{"compound": "a free-standing (110) film of 6 cation layers cut from rutile (P42/mnm) TiO2", "system": "2×1 cell, bare, doped with 2 Al for Ti and 1 O vacancy per 38 Å² cell, dopants in the outermost cation layer", "method": "r2SCAN on r2SCAN+rVV10 geometries", "remark": "the same calculation in r2SCAN+rVV10 missed its lab check", "solute segregation energy E_segr from the film's mid-thickness (negative for favourable segregation) [eV per Al]": -0.083}